Simulation summary

MEAM (force field) run on Fe3Ni2 (C2/m), uniaxial strain ε = -2.25% along [001] finished: volume per atom = 11.5 Å3/atom
PBE+D3 run on Cs2LiBiBr6 (Fm-3m), -0.5% uniaxial strain along [111] finished: volume per atom = 35.4 Å3/atom